Simulation summary

Q: What does TASK give for aluminum vacancy near the a-Al2O3/a-InGaZnO4 interface (1.8 Å into the amorphous Al2O3 from interface 1) (remark: one site in one model; shallow levels aren't counted; includes a wider rearrangement of the stack)?
A: The preferred charge state for a Fermi level at the valence band top of amorphous InGaZnO4 is 0.00 e and the stable charge state at the CBM of amorphous InGaZnO4 is -3 e.

Task: estimate the DFT (PBEsol) result for randomly placed interstitial O atoms in CoSi (space group P213) (3.1 per 100 lattice sites, begun with parallel moments).
Answer: atomic RMSD from ideal lattice sites 0.13 Å, largest principal strain against the perfect crystal at equal volume, in any cell, uncertain by up to 2 points 0.6 %, mean number of silicon neighbours around an interstitial 2 and mean number of cobalt neighbours around an interstitial 2

Q: What does harmonic transition-state theory on RPBE//rev-vdW-DF2 give for dissociation of adsorbed cyclo[C(CH2CH3)(SiH)CHCHCHCH] into cyclo[C(CH2CH3)(Si)CHCHCHCH]* and H* on Co/Si-terminated CoSi2(110)?
A: The log10 kf(200 °C) in s⁻¹ is 13.0, the log10 kf(300 °C) in s⁻¹ is 13.1, the log10 kf(400 °C) in s⁻¹ is 13.1 and the log10 kb (s⁻¹ per site, unit coverages) at 300 °C is 8.2.

Q: What does DFT (r2SCAN) give for extra Ag atom at an interstitial site near the amorphous Al2O3/amorphous InGaZn4O7 interface (0.1 Å into the amorphous InGaZn4O7 from interface 1, bonded to 4 O at charge +3, bonded to 4 O + 1 Zn at charge +1) (remark: one site in one model; includes a wider rearrangement of the stack; the defect moves or rebonds away from this site; not converged with the cell's size; its depth differs with its charge)?
A: The spacing of the (q/q−1) and (q+1/q) charge transition levels, U_eff = ε(q/q−1) − ε(q+1/q), at q = +2 is 0.38 eV.

Task: estimate the r²SCAN+rVV10 on rev-vdW-DF2 geometries result for an ordered monolayer of the carboxylic acid C7H6O2 (R-COOH → RCOO* + ½ H2, R = phenyl) on pristine (0001) facet of Ti (4.49 molecules per nm², 2 per cell) (remark: this kind of calculation missed its lab check; r2SCAN+rVV10's magnetism here may be an artefact; such changes were mostly too negative; a carboxylate has bent over, and binds through its carbon too; without spin, though the layer may be magnetic).
Answer: work function change upon coating -1.58 eV

Q: What does r²SCAN+rVV10 on rev-vdW-DF2 geometries give for an ordered monolayer of the alcohol C18H38O (R-OH → RO* + ½ H2, R = octadecyl) on bare Cu(100) (5.26 molecules per nm², 2 per cell) (remark: not checked against measurements)?
A: The reaction energy per molecule relative to the uncoated surface and gas-phase molecules (negative = favorable) is -2.11 eV and the work function Φ of the uncoated substrate is 4.66 eV.

Task: estimate the DFT (r2SCAN) result for the recoil ejection of H3O from the surface of amorphous HfO2 loaded with 10.0 nm⁻² HBr, starting from the bare surface (kick along the outward normal to the group H3O as a whole, which has no covalent bonds to the surface and whose O lies 1.36 Å below the highest atom, 1.19 nm² cell at 0 K) (remark: not checked against measurements; it's an ion on the surface but leaves neutral, so this includes moving an electron; a learned potential made the glass).
Answer: single-point removal energy of neutral H3O with no geometry optimization 5.46 eV

Q: What does r²SCAN molecular dynamics give for the recoil ejection of H from the surface of p(2×2)-reconstructed Ge(100) slab (initially adsorbate-free, tilted dimers) with HCl added at an areal density of 0.8 nm⁻² (kick along the outward normal to the H atom, which has 1 H-Ge bond to the surface and lies 0.52 Å below the highest atom, 1.28 nm² cell at 0 K) (remark: not checked against measurements)?
A: The outward E_kin of H after escape (estimate for 3.266 eV recoil) is 0.08 eV and the outward E_kin of H after escape (estimate for 4.692 eV recoil) is 1.53 eV.

Task: estimate the binary-encounter-Bethe (BEB) theory on G0W0 levels//ωB97X-D3(BJ) result for gaseous IrH(PF3) (name: hydrido(trifluorophosphine)iridium) (remark: not checked against measurements).
Answer: maximum total EI cross section 14.3 Å² and electron energy at the peak of the ionisation cross section 83 eV

Q: What does rev-vdW-DF2//r²SCAN+rVV10 give for Cl2 adsorbed at the bare (110) facet of In0.5Ga0.5As (coverage 0.69 per nm², reacted: split into Cl (on In) and Cl (on As), 1 Cl-Cl bond opened) (remark: the same calculation in r2SCAN+rVV10 missed its lab check; the alloy is an ordered stand-in; other products may be lower)?
A: The reaction energy for chemisorption from the gas, with reaction at the surface (negative = exothermic) is -3.09 eV.

Task: estimate the DFT (r2SCAN) result for Ga migration by the vacancy mechanism in NbAl3 (space group I4/mmm) (on Al's site, paired with a vacancy of Al, rich limits set by the pure elements or spontaneous vacancies, ignoring other compounds) (remark: this method missed its lab check; diffusion in real samples may be far faster).
Answer: Nb-rich activation energy for diffusion via equilibrium vacancies 2.90 eV and Al-rich activation energy for diffusion via equilibrium vacancies 3.54 eV

Q: What does harmonic transition-state theory on rev-vdW-DF2 give for HCOOH(ads) → HCOO(ads) + H(ads) on Ru(0001) at a CH2CHCH2 precoverage of 2.9 nm⁻² (1.02 nm² cell) (remark: this method missed its lab check on clean surfaces' barriers; any barrier to entering the layer is left out)?
A: The decadic logarithm of the reactive sticking coefficient at 300 °C in the absence of blocking by the layer is 0.0.

Task: estimate the hybrid DFT (HSE06) result for the In(Sn)-In(Sn) complex in cassiterite (SnO2) (charge +1, spin 3/2, about C1 symmetry, nucleus: Sn with 6 O at 2.01 to 2.17 Å, 3.79 Å from the atom with the most spin) (remark: a lower, rearranged state exists; a state with opposed spins is lower; the ground state is unsure).
Answer: local spin population from Voronoi analysis -0.006 electrons, spin-up minus spin-down s occupation in the atom's PAW sphere -0.003 electrons, p-orbital spin population in the atom's PAW sphere -0.006 electrons, Nd↑ − Nd↓ in the atom's PAW sphere -0.003 electrons and f-projected spin magnetization within the atom's PAW sphere 0.001 electrons

Q: What does r²SCAN with HSE06 band edges give for the Mn(Al) defect in ordered Ga0.125Al0.875N (space group Cm) (an ordered alloy, on the 4b site with 4 N neighbours at a mean 1.89 Å) (remark: less sure for a partly filled d or f shell; the host's gap may be too narrow; this method missed its lab check)?
A: The ε(+2/+1) − Ev is 1.12 eV, the Ec − ε(+2/+1) is 4.11 eV, the ε(+1/0) − Ev is 1.71 eV, the Ec − ε(+1/0) is 3.52 eV, the ε(0/−1) − Ev is 2.65 eV and the Ec − ε(0/−1) is 2.57 eV.

Task: estimate the DFT (r2SCAN) result for an O atom (bonded to 2 Ga and 1 Zn at 1.84 to 1.95 Å) in amorphous In-Ga-Zn oxide (In:Ga:Zn = 1:1:4) (defect-free, quenched sample 5) (remark: such values missed their lab check; a learned potential made the glass; the sign means little, as η is near 1).
Answer: ¹⁷O C_Q 5.36 MHz and asymmetry parameter of the nuclear quadrupole interaction 0.90

Q: What does transition-state theory with Eckart tunneling on r²SCAN-D4//ωB97X-D3(BJ) give for the abstraction AlH(CH3)2(g) + Br(g) → AlH(CH2)(CH3)(g) + HBr(g) (remark: the pair may be trapped as a complex)?
A: The log₁₀[k∞(100 °C)/(cm³ molec⁻¹ s⁻¹)] is -12.7, the log₁₀[k∞(200 °C)/(cm³ molec⁻¹ s⁻¹)] is -12.2, the log₁₀[k∞(300 °C)/(cm³ molec⁻¹ s⁻¹)] is -11.9 and the log₁₀[k∞(400 °C)/(cm³ molec⁻¹ s⁻¹)] is -11.6.

Q: What does DFT (r2SCAN) give for the Ge(Al)-Ca(Al) complex in α-Al2O3 (space group R-3c) (in its lowest form at each charge) (remark: the supercell may bias an open shell's anisotropy; not checked against measurements)?
A: The formation energy shift per percent of tensile biaxial (001) strain, q = +1, at EF = EV is -311 meV/%, the lowest slope of formation energy vs. tensile strain among defect orientations, uniaxial stress along [100], charge +1, Fermi level at the valence band maximum is -135 meV/% and the maximum strain derivative of the defect formation energy over orientations, uniaxial tension along [100], charge state +1, Fermi level at the VBM is -92 meV/%.

Task: estimate the harmonic transition-state theory on RPBE//rev-vdW-DF2 result for the reaction Zr(N(CH3)2)3(Cp)* → Zr(cyclo[CCHCHCHCH])(N(CH3)2)3* + H* on Si-terminated ZrSi2(021) (axes c < a < b) (remark: the reactant is unbound in this method, so this means little).
Answer: log10 kf(200 °C) in s⁻¹ 0.6, log10 kf(300 °C) in s⁻¹ 2.4 and log10 kf(400 °C) in s⁻¹ 3.6

Task: estimate the rev-vdW-DF2 result for the reaction AlH(CH3)2* → AlH(CH3)* + CH3* on Al/Rh-terminated RhAl(110) precovered with 7.9 CH3 per nm² (1.01 nm² cell) (remark: this method puts whole depositions too far uphill; the surface itself rearranges; the layer rearranges into a higher form than its reference, and a lower one may exist).
Answer: energy change of the surface reaction, each species adsorbed on its own 0.24 eV

Task: estimate the rev-vdW-DF2 result for the band of the antisymmetric Mo-Cl stretch of Cl bonded to Mo (one mode per cell) at the reacting site before the step O-H* + (O)2MoCl3* → (O)3MoCl2* + HCl (earlier: MoCl5 binds at O-H and loses Cl as HCl, then the grafted group loses Cl as HCl to another O-H) on amorphous SiO2 surface with 4.1 OH groups per nm² (1.5 nm² cell) (remark: not checked against measurements; one small patch, and a learned potential made the glass; less sure, as it couples to atoms that were held).
Answer: infrared intensity I⊥ (per cell, field perpendicular to the surface plane) 6.6 km/mol

Task: estimate the PBEsol on r²SCAN geometries result for Li migration by the vacancy mechanism in MoC (space group P-6m2) (on Mo's site, paired with a vacancy of Mo) (remark: not checked against measurements; activation energies built on it missed their lab check).
Answer: Em in the (001) plane 2.71 eV, upper bound on the 3D migration barrier 3.49 eV and highest saddle-point energy for solute jumps, relative to the most stable solute–vacancy pair 0.89 eV

Task: estimate the r²SCAN+rVV10 result for one NO molecule in amorphous As2Se3 (at one cell's bottleneck, centred 2.6 Å from the nearest atom of the undisturbed glass, closest contact N to As 2.49 Å, at the transition state) (remark: a learned potential made the glass; the search can miss sites where the gas takes an electron or reacts; the gas only turns or shifts at the saddle; the barrier is only a lower bound for its path).
Answer: net charge of the molecule from Bader analysis -0.29 e, retained fraction of the free molecule's spin moment, m/m_free 0.89, molecular bond length 1.184 Å, Δr_max of the host atoms 1.14 Å and deformation energy of the glass 0.41 eV

Task: estimate the B2GP-PLYP-D3(BJ)//ωB97X-D3(BJ) result for the gas-phase dissociative ionization e⁻ + Nb(iPr)Cl4 → Nb(iPr)Cl3⁺ + Cl + 2 e⁻ (remark: not checked against measurements).
Answer: 0 K thermochemical limit for the reaction 10.25 eV

Q: What does rev-vdW-DF2 give for gaseous AlC12H32NOSi2, the monomer of Al2(CH2SiMe3)4(dmae)2 (CH2SiMe3 has SMILES C[Si](C)(C)[CH2-]) (from the crystal with space group C2/c, 2 formula units per primitive cell, hypothetical packing copied from the In analogue)?
A: The dipole moment is 5.87 D.

Q: What does DD-PBE0 on HSE06 geometries give for the Li(Mg)-Ga(Mg) complex in rock-salt MgO (charge +1, spin 1/2, about Cs symmetry, nucleus: Li with 6 O at 1.96 to 2.31 Å, part of the defect, 2.31 Å from the atom with the most spin) (remark: HSE06, which gave the structure, may spread the hole too far)?
A: The ⁷Li Fermi contact coupling A_iso is -5.37 MHz, the ⁷Li dipolar hyperfine coupling T (A∥ = a_iso + 2T) is 2.32 MHz, the ⁷Li quadrupolar coupling constant CQ is -0.08 MHz and the local spin population from Voronoi analysis is 0.001 electrons.

Task: estimate the DFT (r2SCAN) result for an O atom (bonded to 3 In and 1 Zn; 2.73 Å from the defect) at an O vacancy holding two H (charge +2; as one H on metal and a hydroxyl; the missing O was bonded to 4 In; nearest metals In at 1.9 Å, In at 2.4 Å, In at 2.5 Å, In at 2.9 Å and Zn at 3.5 Å) in amorphous In-Zn oxide (In:Zn = 2:1) (remark: not checked against measurements; a learned potential made the glass; without the cell's charged background, about 0.2 eV higher per unit of positive charge; with the core hole its sign may differ).
Answer: initial-state ΔBE(O 1s) vs. the O mean in the defect-free film 0.30 eV and O 1s BE shift (initial state only, same atom, defective minus pristine) 0.55 eV

Task: estimate the DFT (r2SCAN) result for an O atom (bonded to 3 Ga; 2.38 Å from the defect) at interstitial H (charge +1; as a hydroxyl; nearest metals Ga at 2.3 Å, Ga at 2.4 Å, Ga at 2.4 Å, Ga at 2.5 Å and Ga at 2.9 Å) in amorphous Ga2O3 (remark: not checked against measurements; a learned potential made the glass; without the cell's charged background, about 0.2 eV higher per unit of positive charge; with the core hole its sign may differ).
Answer: initial-state ΔBE(O 1s) vs. the O mean in the defect-free film -0.26 eV and O 1s BE shift (initial state only, same atom, defective minus pristine) 0.54 eV

Task: estimate the RPBE result for diffusion of the interstitial H along the (112)[1-10] symmetric tilt grain boundary in C11b MoSi2 (remark: not checked against measurements).
Answer: migration barrier along [1-10] 0.69 eV, migration barrier along [11-1] 1.13 eV, minimum migration barrier over directions, relative to the bulk value 0.32 eV and migration barrier in the easiest direction minus the bulk's, plus the segregation energy -0.53 eV

Task: estimate the ωB97M-V/SMD//B3LYP-D4 result for the reaction intermediate for In–As bond cleavage by OH⁻ in the InAs cluster model In(OH)2(H2O)-AsH2 in aqueous solution (4 further explicit waters, etchant at 1 mol/L, hydrolysis; at this point: with the bond broken and no new group other than water on the metal).
Answer: WBI(In–As_leaving) 0.03, net atomic charge of the indium centre from intrinsic atomic orbitals 1.54 e and IAO charge on the leaving As -0.64 e

Q: What does optB88-vdW give for Sb2Te3 (space group R-3m) (tetradymite structure, in tension along [10-10], other stresses relaxed) (remark: not checked against measurements; in r2SCAN+rVV10 an instability sets in before the peak)?
A: The ε_eng at peak tensile stress is 25 %.

Q: What does PBEsol on r²SCAN+rVV10 geometries give for a shorted capacitor of polar (Pca21) ZrO2 (001) between W(110) electrodes (8 cation planes thick, bcc W strained to fit the film, abrupt single-domain model, polarization counted from cubic fluorite, with 1 O added for each outermost cation at its top interface, polarized away from the top interface) (remark: the same calculation in HSE06 missed its lab check)?
A: The n-type SBH (polarization away from the interface) is 1.60 eV, the electron barrier height for polarization directed toward the interface is 1.66 eV, the hole SBH at the interface on the tail side of the polarization vector is 2.24 eV and the Φp (P pointing toward the interface) is 2.19 eV.

Q: What does rev-vdW-DF2//r²SCAN+rVV10 give for SiMeCl3 adsorbed on bare monoclinic ZrO2(-111) (coverage 0.75 per nm², reacted: split into SiCH3Cl2 (on O and Zr) and Cl (on Zr), 1 Si-Cl bond opened) (remark: not checked against measurements; other products may be lower)?
A: The reaction energy for chemisorption from the gas, with reaction at the surface (negative = exothermic) is -2.53 eV.